Computed values

Formula	Space group	Case	Functional	Average nearest-neighbor distance ⟨d_NN⟩ [Å]	Shortest center-to-vertex distance in the Al coordination polyhedron [Å]	Longest Al–X distance (X = first-shell neighbor) [Å]
intermetallic HfMn4Al8	#139	sheared by +0.75% between the [110] and [001] axes	GGA-PBE	2.548	2.501	3.154